Simulation summary

| formula | symmetry | case | method | remark | result |
|---|---|---|---|---|---|
| interstitial O in amorphous In-Ga oxide (In:Ga = 1:2) | - | at a site where it rests at charge 0 as a peroxide ion, with O bonded to Ga at 1.91 Å, Ga at 1.94 Å, and O bonded to Ga at 1.99 Å, Ga at 2.03 Å, Fermi level at the conduction band minimum, against ½O2 | HISS | a learned potential made the glass; not checked against measurements, and a related check on crystals missed; one site in one model; includes a lasting rearrangement of the glass | charged-state formation energy (q = -2) -2.09 eV |
| near-interface Si dangling bond with three N back-bonds at Si3N4 on both polar faces of Al0.25Ga0.75N | - | 1.0 Å into the amorphous Si3N4 from interface 2, the N face, (000-1), of Al0.25Ga0.75N against Si3N4, total charge 0, reaction: Si-H + H′2 → Si-H′ + HH′ | r2SCAN meta-GGA | one path at one site in one model; not checked against measurements | initial-state energy EIS referenced to the isolated neutral passivated dangling bond and H2(g) 0.83 eV; relative energy of the transition structure (zero: neutral passivated defect alone + gaseous H2) 2.57 eV; product-state energy referenced to the isolated neutral passivated defect and gaseous H2 0.14 eV |
| Rh (elemental rhodium) | Fm-3m | unsupported 1.14-nm-thick nanosheet with (100) faces, made, 6 layers of atoms, upper face decorated with ordered chlorine adatoms at an areal density of 6.9 nm⁻² | r2SCAN meta-GGA | magnetic here, unlike the bulk, perhaps spuriously | relaxed interlayer distance between layers 1 and 2 from the top 1.859 Å; relaxed interlayer distance between layers 2 and 3 from the top 1.901 Å; relaxed interlayer distance between layers 3 and 4 from the top 1.918 Å |
| a single Co adatom on Cu(100) with Ge in a quarter of its top layer | - | - | DFT (PBEsol) | the same calculation in r2SCAN+rVV10 missed its lab check on metal adatoms; the adatom is metastable, as it's lower once it enters or rearranges the surface; the added element's arrangement is assumed | adsorption energy relative to the free atom (negative = bound) -3.672 eV |
| reaction Ru(cyclo[CCHCHCHCHCH])(chd)* → Ru(chd)* + cyclo[CCHCHCHCHCH]* on Al/Ru-terminated RuAl(110) | - | chd: 1,3-cyclohexadiene | harmonic transition-state theory on r²SCAN+rVV10//rev-vdW-DF2 | the same calculation in rev-vdW-DF2 missed its lab check on barriers; an adsorbate's ring lies on the surface, and has nearly left its metal; the slab's lower magnetic state isn't used | log₁₀ of the forward rate constant kf (s⁻¹) at 200 °C -1.5; log₁₀ of the forward rate constant kf (s⁻¹) at 300 °C 1.0; log₁₀ of the forward rate constant kf (s⁻¹) at 400 °C 2.8 |
| CO2 adsorbed on aminated monoclinic HfO2(001), with 3.8 bridging NH2 and 3.8 bridging OH per nm² | - | coverage 0.95 per nm², reacted: CH2NO2 (with NH2 from the surface, on Hf) | RPBE-D3//r²SCAN+rVV10 | not checked against measurements; the surface is metastable, as it has a lower form; other products may be lower | ΔE_ads, reactive, from the gas phase (exothermic < 0) -0.55 eV |
| the reaction CCHCHCHC* → CHCHCHC* + C* on Mo/Si-terminated tetragonal MoSi2(110) | - | - | rev-vdW-DF2 | - | TS bond distance of the cleaving C–C bond 2.25 Å; absolute value of the transition-state imaginary frequency, frozen slab 241 cm^-1; net Bader charge of the adsorbate at the transition state -3.70 e; zero-point energy contribution to the forward activation barrier -0.06 eV |
| amorphous InGaZnO_x (In/Ga/Zn molar ratio 3/1/1) | - | O atom (of those within 4 Å) whose 1s level changes most at an O vacancy holding two H (charge 0) | HSE06 ΔSCF on r²SCAN geometries | not checked against measurements; a learned potential made the glass; some sites aren't minima in HSE06; some sites include a lasting rearrangement of the glass | mean O 1s core-level binding-energy shift over 8 sites (relative to the O mean in the defect-free film) 0.00 eV; O 1s core-level binding energy shift relative to the O average in the defect-free film (minimum over 8 sites) -0.59 eV; O 1s chemical shift with respect to the average O 1s binding energy in the defect-free film, highest of 8 sites 0.85 eV; 1-standard-deviation spread of the O 1s XPS chemical shift over 8 sites 0.57 eV |
| α-cristobalite SiO2(101) with 4.9 single silanols per nm² | - | etch step (*NH)Si(CH3)3 + HF(g) → *NH2 + SiF(CH3)3(g) (HF breaking the last Si-N back bond), 1.63 nm² cell | rev-vdW-DF2//r²SCAN+rVV10 | r2SCAN+rVV10 missed its lab check on barriers; a higher saddle may lie on the way; the saddle covers only a later part of the step | barrier height ΔE‡ above the adsorbed pre-reaction complex 0.62 eV; TS energy relative to isolated reactants -0.22 eV; overall barrier height (greatest energy of any state above any preceding one, desorption steps included) 0.62 eV |
| Si(100)-(2×1), with one H on each dimer atom | - | etch step H2O2(g) → H2O (near the surface, with no covalent bond to it) + O (on the site's neighbour Si and a further Si), with the surface's Si-Si and As-Si parted (the first reaction of H2O2 near the Si-Si back bond of (*Si)2(*SiH)SiH; doped with As; As in place of a subsurface Si, two bonds from the site), 1.18 nm² cell | transition-state theory on RPBE//r²SCAN+rVV10 | r2SCAN+rVV10 missed its lab check on barriers; a state is metallic, and so sensitive to the k-mesh; another bond may react more easily; for very heavy doping, and the dopant's effect is uncertain by about 0.1 eV | log10 of the reaction rate per free site in s⁻¹ from the gas phase at 1 Torr and 25 °C -1.3; log10 of the reaction rate per free site in s⁻¹ from the gas phase at 1 Torr and 250 °C 0.9; log10 of the reaction rate per free site in s⁻¹ from the gas phase at 1 Torr and 600 °C 2.3 |
| CuAl2 (copper dialuminide) | I4/mcm | rhenium atoms randomly occupying copper lattice sites, defect-to-lattice-site ratio 11.9:100, corresponding to 36% of the copper positions | r²SCAN on PBEsol geometries | not fully relaxed | approx. Cu share of PDOS(EF) 25 %; approx. Al share of PDOS(EF) 29 %; approx. Re share of PDOS(EF) 46 % |
| N diffusion along the Σ7 (321)[-111] symmetric tilt grain boundary in bcc Ta | - | - | DFT (PBEsol) | the same calculation in r2SCAN missed its lab check | relative energy of substitutional N, referenced to the most stable N state there 1.36 eV; energy of the N interstitial relative to the lowest-energy N configuration there 0.00 eV |
| wurtzite AlN with Y on 25% of the cation sites, with the dopants filling adjacent basal planes in turn | - | stress-free, Al36Y12N48 cell, uniform polarization reversal through the layered hexagonal structure | DFT (PBEsol) | not checked against measurements | ferroelectric switching barrier 260.5 meV per formula unit; ΔE between final and initial polarization states, E_final − E_initial, with dopants kept on their original sites 0.0 meV per formula unit |
| a-Al2O3 functionalized with OH at 7.2 groups/nm² | - | C atom (bonded to 3 H and O; C-O 1.44 Å) of intact adsorbed SiPh(OMe)3, coverage 0.45 × 10¹⁴ cm⁻² | HSE06 ΔSCF on r²SCAN+rVV10 geometries | its lab check passed, but had no case like this; one small patch, and a learned potential made the glass; the surface is metastable, as it has a lower form | C 1s binding energy (referenced to the vacuum level of the adsorbate-free surface, calibrated to one measured line) 292.03 eV |
| attack of HF2⁻(aq) that breaks the Al–O bond of Al(OH)2(H2O)-OSi(OH)3 (a cluster representing aluminum silicate) | - | 3 added explicit waters, c(etchant) = 1 mol/L, via initial addition of the new group to the metal | LC-ωPBE-D3(BJ)/SMD//B3LYP-D4 | this method missed its lab check; includes the metal's uptake of water; the metal may hold too few waters; forms with a further bridge, which can be much lower, were left out | G(reactant complex) − G(separated reactants) at 25 °C -20.3 kJ mol⁻¹ |
| bilayer of a-ZrO2 on top of a-SiO2 | - | Si atom (bonded to 3 O at 1.63 to 1.68 Å and 1 Si at 2.58 Å; 1.4 Å from the defect's centre; 2.0 Å into the amorphous SiO2 from the interface) at an O vacancy (charge 0; 3.1 Å into the amorphous SiO2 from the interface) in a stack | HSE06 hybrid DFT | one small model of the interface | ground-state intrinsic atomic orbital charge q_IAO of Si 1.32 e |